Simulation summary

Formula  Space group  System  Method  Remark  Result
CrB-type SrGe  Cmcm  r2SCAN structure, axes c < a < b  DFT (PBEsol)  -  ballistic conductance per area (across the (111) plane) 0.255 ×10¹⁵ S/m²
Cu substituting for Ta in amorphous Ta50N32O18  -  arithmetic mean over sites  RPBE on r2SCAN geometries  not checked against measurements; a learned potential made the glass  substitution energy (against bulk Cu and bulk Ta) 0.93 eV
solid Au(CNtBu)(CF3) (CF3 has SMILES F[C-](F)F)  -  molecular crystal, space group P21/c, 8 formula units per primitive cell, an ordered model of a disordered crystal  r2SCAN+rVV10//rev-vdW-DF2  the same calculation in rev-vdW-DF2 missed its lab check on differences between like compounds; the crystal's structure is less sure, from a coarse mesh  static sublimation energy (no vibrations) 122.3 kJ/mol; sublimation enthalpy at 298 K (estimated as the static energy minus 2RT) 117.4 kJ/mol
gaseous Mg(iPr)Cl  -  name: chloro(isopropyl)magnesium  ωB97M-V without VV10//ωB97X-D3(BJ)  -  dipole moment 2.30 D
Nb(110) with 3.3 Br/nm² on the terrace  -  etch step *NbBr2 + *Br → NbBr3(g) (the Nb is an adatom, and takes Br from the terrace), periodic surface cell, 1.23 nm² in area  r2SCAN+rVV10  the open-shell product is less sure  zero-point correction to the reaction energy (to the separated products) -0.04 eV
the reaction AlCpCl2* → AlCpCl* + Cl* on Al-terminated θ-CuAl2(001)  -  -  r2SCAN+rVV10//rev-vdW-DF2  the same calculation in rev-vdW-DF2 missed its lab check; the saddle has no imaginary mode on a rigid slab  activation barrier from the adsorbed reactant 0.28 eV; energy of the transition state relative to the gas-phase reactant -1.32 eV
adsorbate-free W (110) facet  -  C atom (in C6H13S; bonded to 3 H and C) of reacted HexSH (split into C6H13S (on W) and H (on W)), adsorbed at an areal density of 0.88/nm²  RPBE ΔSCF on r2SCAN+rVV10 geometries  its lab check passed, but had no case like this; other products may be lower  core-level C 1s binding energy (from the Fermi level, calibrated to one measured line) 284.66 eV
pre-reaction complex of the gas-phase ligand exchange NbF5 + SiH3N(CH3)2 → Nb(N(CH3)2)F4 + SiH3F  -  singlet spin state  ωB97M-V//ωB97X-D3(BJ)  not checked against measurements  enthalpy at 298 K relative to the separated reactants -110.6 kJ/mol
zinc-blende indium monophosphide  #216  Sc replacing In, neutral point defects, number density 1·10²⁰ cm⁻³  PBEsol (partly with r2SCAN force constants) + T-matrix and Boltzmann transport  the same calculation in r2SCAN missed its lab check  mean phonon-defect scattering rate (0.5 THz) 0.12 ns⁻¹; mean phonon-defect scattering rate (1 THz) 3.0 ns⁻¹; mean phonon-defect scattering rate (1.5 THz) 27 ns⁻¹; mean phonon-defect scattering rate (2 THz) 47 ns⁻¹; mean phonon-defect scattering rate (3 THz) 55 ns⁻¹
aqueous [Hf(C2H3O2)(OH)(H2O)4]²⁺ ion  -  pentagonal bipyramidal, singlet, ligand bound by 2 carboxyl O; ligand, in any protonation state: acetate  ωB97M-V/SMD//B3LYP-D4 with no outer waters  -  HOMO energy -11.699 eV; LUMO energy (may be a diffuse state) 0.396 eV; continuum solvation energy -922.5 kJ/mol; dipole moment (about the center of mass) 13.21 D
α-quartz silicon(IV) oxide  -  N replacing O adjacent to As replacing Si, charge +1, spin 1/2, about C1 symmetry, nucleus: O with 2 Si at 1.60 to 1.62 Å, 2.67 Å from the atom with the most spin  hybrid DFT (HSE06)  -  isotropic ¹⁷O hyperfine coupling a -2.57 MHz; axial ¹⁷O hyperfine coupling b (A∥ = a + 2b) -7.82 MHz; quadrupole coupling eQVzz/h of ¹⁷O -5.32 MHz; field-gradient asymmetry η 0.38; net spin on the atom (in its Voronoi cell) 0.041 electrons; net s spin on the atom (in its PAW sphere) 0.001 electrons
tetragonal CoIn5Y  #123  r2SCAN-relaxed structure  r2SCAN + Boltzmann transport with a constant mean free path  this method missed its lab check; the bands' parts of the mean Hall coefficient nearly cancel, so unequal scattering could change even its sign  ordinary weak-field Hall coefficient at 295 K (negative if electron-like) (field along a) 2.89 ×10⁻¹⁰ m³/C; ordinary weak-field Hall coefficient at 295 K (negative if electron-like) (field along c) -3.02 ×10⁻¹⁰ m³/C; ordinary weak-field Hall coefficient at 295 K (negative if electron-like) (averaged over directions) 0.918 ×10⁻¹⁰ m³/C
amorphous In-Ga oxide (In:Ga = 3:1)  -  interstitial H (charge +1)  DFT (r2SCAN)  not checked against measurements; a learned potential made the glass; without the cell's charged background, about 0.2 eV higher per unit of positive charge; with the core hole its sign may differ; some sites aren't minima in HSE06; some sites include a lasting rearrangement of the glass  initial-state O 1s binding-energy shift (averaged over the O other than a hydroxyl's within 4 Å of the defect, relative to the same atoms without it, mean over 16 sites) 0.09 eV; initial-state O 1s binding-energy shift (averaged over the O other than a hydroxyl's within 4 Å of the defect, relative to the same atoms without it, lowest of 16 sites) -0.02 eV; initial-state O 1s binding-energy shift (averaged over the O other than a hydroxyl's within 4 Å of the defect, relative to the same atoms without it, highest of 16 sites) 0.17 eV
B-diniobium pentoxide  #15  H interstitial defect  hybrid DFT (HSE06)  a lower state may be missing; not checked against measurements  emission width at 300 K (hole capture at charge 0) 0.64 eV
decomposition of adsorbed CH2C(C)O to adsorbed CH2CO and adsorbed atomic carbon on the Rh(111) surface  -  -  RPBE//rev-vdW-DF2  -  activation barrier from the adsorbed reactant 0.39 eV
amorphous InGaZnO4 (a-InGaZnO4)  -  Zn atom (bonded to 4 O; 2.76 Å from the defect) at interstitial H (charge -1; as a hydroxyl; nearest metals Zn at 2.4 Å, In at 2.6 Å, In at 2.6 Å, Zn at 2.8 Å and In at 3.2 Å)  DFT (r2SCAN)  such values missed their lab check; a learned potential made the glass; it may ionize in a larger cell; metals trap two of the electrons, and in HSE06 such forms are almost never as stable as charge +1; includes a lasting rearrangement of the glass  quadrupole coupling C_Q of ⁶⁷Zn 30.7 MHz; field-gradient asymmetry η 0.18